{"compound": "MgO", "space_group": "Fm-3m", "system": "Ni on Mg's site, neutral, 2 unpaired electrons", "method": "r2SCAN meta-GGA", "Ni off-site displacement Δr [Å]": 0.00}
{"compound": "alpha-Al2O3", "space_group": "R-3c", "system": "Ni on Al's site, charge +1", "method": "r2SCAN meta-GGA", "Ni off-site displacement Δr [Å]": 0.10}